Calculated properties

We ran r2SCAN meta-GGA on KHg₂PSe₄ [I222, orthorhombic] and found that its hole mass (harmonic mean over directions) is 0.334 m_e. When LiFeBr₂I₂ [C2, monoclinic] (+1.5% biaxial strain in the (001) plane, other dimensions held) is calculated with HSE06 hybrid DFT, the hole mass (harmonic mean over directions) is 3.464 m_e, the largest spin moment on one atom is 3.964 μB, the energy relative to the unstrained cell is 0.589 meV/atom and the mean in-plane stress, positive in tension is 0.158 GPa.